First-principles data

According to LDA (VWN), Si2TiZr (space group Pmmm, #47) (under an applied pressure of 8 GPa) has a density of states within about 0.2 eV of the Fermi energy of 0.496 states/eV per atom and an average vF of 4.978 10⁵ m/s.

At the r2SCAN level, CoNi2Si6 (space group Immm, #71) shows a density of states within about 0.2 eV of the Fermi energy of 0.122 states/eV per atom.

At the PBEsol level, HgNiSn4 (space group P4/mmm, #123) (under an applied pressure of 6 GPa) shows a density of states within about 0.2 eV of the Fermi energy of 0.542 states/eV per atom.

According to vdW-DF2, MoSi2Ti (space group Pmn21, #31) (applied [001]–[100] shear of +4.5%) has a density of states within about 0.2 eV of the Fermi energy of 0.515 states/eV per atom.

At the r2SCAN level, C3NZr4 (space group Pm-3m, #221) shows a density of states within about 0.2 eV of the Fermi energy of 0.178 states/eV per atom, a G_VRH of 183.3 GPa, a VRH-averaged elastic modulus E of 438.5 GPa, an elastic stiffness coefficient c11 of 498.6 GPa, an elastic stiffness coefficient c12 of 111.1 GPa and an elastic stiffness coefficient c44 of 176.7 GPa.

According to PBE, PbNbCSn (space group P3m1) (at 2 GPa) has a density of states within about 0.2 eV of the Fermi energy of 0.667 states/eV per atom and an average vF of 3.765 10⁵ m/s.

At the PBEsol level, SSe5Ti3 (space group P3m1, #156) shows a density of states within about 0.2 eV of the Fermi energy of 0.297 states/eV per atom.

At the PBE level, GeMoPd (space group P-62m, #189) (-1.5% isotropic strain within the (10-10) plane) shows a density of states within about 0.2 eV of the Fermi energy of 0.865 states/eV per atom, an energy difference ΔE with respect to the unstrained lattice of 5.821 meV atom⁻¹ and a half-trace of the in-plane stress tensor (compression negative) of -4.078 GPa.

At the WC level, Cu3In (space group Pm-3m) (on the lattice of Cu3Ge) shows a density of states within about 0.2 eV of the Fermi energy of 0.275 states/eV per atom and an average vF of 11.94 10⁵ m/s.

At the PBEsol level, BrF6Rb2Te (space group Fm-3m, #225) (keeping the Cs2TeBrF6 lattice) shows a density of states within about 0.2 eV of the Fermi energy of 0.403 states/eV per atom.

According to optB88-vdW, C2NbTa (space group P-6m2, #187) (keeping the TaNbN2 lattice) has a density of states within about 0.2 eV of the Fermi energy of 0.752 states/eV per atom and an average vF of 3.835 10⁵ m/s.

According to r2SCAN, CoW5 (space group Cmmm, #65) (under an applied pressure of 7.5 GPa) has a density of states within about 0.2 eV of the Fermi energy of 0.591 states/eV per atom, a spin polarization P close to the Fermi level of 6.57 % and a maximum local spin moment of 1.769 μ_B.

According to PBEsol, Ge3Sn (space group R3m, #160) (-1% [11-20] uniaxial strain) has a density of states within about 0.2 eV of the Fermi energy of 0.064 states/eV per atom, an energy difference ΔE with respect to the unstrained lattice of 0.721 meV atom⁻¹ and a uniaxial stress σ (positive in tension) of -0.882 GPa.

According to PW91, GePb2Sn (space group P3m1, #156) has a density of states within about 0.2 eV of the Fermi energy of 0.310 states/eV per atom and an average vF of 3.924 10⁵ m/s.

According to PBEsol, antifluorite dimagnesium plumbide (-1.5% isotropic strain within the (001) plane) (remark: doubtful: the k-mesh, or the interpolation on it, may be too coarse) has a density of states within about 0.2 eV of the Fermi energy of 0.106 states/eV per atom.

According to PBEsol, ClSbSn (space group P3m1, #156) (remark: doubtful) has a density of states within about 0.2 eV of the Fermi energy of 0.254 states/eV per atom.

According to PBEsol, FeNi (space group R-3m, #166) has a density of states within about 0.2 eV of the Fermi energy of 0.911 states/eV per atom, an average vF of 3.434 10⁵ m/s, a spin polarization P close to the Fermi level of -45.78 % and a maximum local spin moment of 2.379 μ_B. Measurements on Fe0.5Ni0.5 (alloy, Fm-3m) find an ordered moment of 2.6 μB (for Fe, neutron diffraction and magnetometry).

According to PBE, Fe5Ni3Pt2 (space group R-3m, #166) has a density of states within about 0.2 eV of the Fermi energy of 1.354 states/eV per atom, a spin polarization P close to the Fermi level of -77.77 % and a maximum local spin moment of 2.918 μ_B.

At the r²SCAN+rVV10 level, AlBr2Pb2Pd3 (space group Imm2, #44) (keeping the Pd3AlPb2I2 lattice) (remark: doubtful: the k-mesh, or the interpolation on it, may be too coarse) shows a density of states within about 0.2 eV of the Fermi energy of 0.314 states/eV per atom.

According to PBEsol+SOC, AuCu3-type In3Sc has a density of states within about 0.2 eV of the Fermi energy of 0.493 states/eV per atom.

According to PBE, N4PSc5 (space group R-3m, #166) has a density of states within about 0.2 eV of the Fermi energy of 0.170 states/eV per atom, a G_VRH of 110.9 GPa, a VRH-averaged elastic modulus E of 273.0 GPa, an elastic stiffness coefficient c11 of 307.9 GPa, an elastic stiffness coefficient c12 of 104.7 GPa and an elastic stiffness coefficient c13 of 93.39 GPa.

At the PBEsol level, AuMn3Zn2 (space group Cmmm, #65) (-1.6% [001] uniaxial strain) shows a density of states within about 0.2 eV of the Fermi energy of 0.841 states/eV per atom, a spin polarization P close to the Fermi level of -60.85 %, a maximum local spin moment of 3.198 μ_B, an energy difference ΔE with respect to the unstrained lattice of 0.729 meV atom⁻¹ and a uniaxial stress σ (positive in tension) of -1.072 GPa.

According to PBEsol, AlO3V (space group R-3, #148) (remark: doubtful: the average over energy may be far from the value at the Fermi level itself, and can even change the other way) has a density of states within about 0.2 eV of the Fermi energy of 0.547 states/eV per atom.

According to LDA, CuO2Tl (space group P63/mmc, #194) (remark: doubtful) has a density of states within about 0.2 eV of the Fermi energy of 0.235 states/eV per atom.

According to LDA, Cu5Zr (space group F-43m, #216) has a density of states within about 0.2 eV of the Fermi energy of 0.561 states/eV per atom.

At the RPBE level, Br3Mg2PbSb (space group P4/mmm, #123) shows a density of states within about 0.2 eV of the Fermi energy of 0.121 states/eV per atom.

According to LAK, BrSbZn2 (space group P3m1, #156) (keeping the Zn2AsBr lattice) has a density of states within about 0.2 eV of the Fermi energy of 0.145 states/eV per atom.

According to PBE+D3(BJ), tetraindium tritelluride (In4Te3) (space group R-3m, #166) has a density of states within about 0.2 eV of the Fermi energy of 0.469 states/eV per atom.

According to PBEsol, CN3Ti4 (space group C2/m, #12) (+1% isotropic strain within the (010) plane) has a density of states within about 0.2 eV of the Fermi energy of 0.379 states/eV per atom.

At the r2SCAN level, Ni3Pt (space group Pm-3m, #221) (keeping the Ni3Fe lattice) shows a density of states within about 0.2 eV of the Fermi energy of 1.185 states/eV per atom, a spin polarization P close to the Fermi level of -73.71 % and a maximum local spin moment of 0.765 μ_B.

According to PBE, InAlB2Sb4 (space group Cm) (-3% biaxial strain in the (001) plane, other dimensions held) has a density of states within about 0.2 eV of the Fermi energy of 0.140 states/eV per atom.

At the PBE level, TaNbP2 (space group Pmm2) (+3.6% shear strain between [001] and [010]) shows a density of states within about 0.2 eV of the Fermi energy of 0.184 states/eV per atom.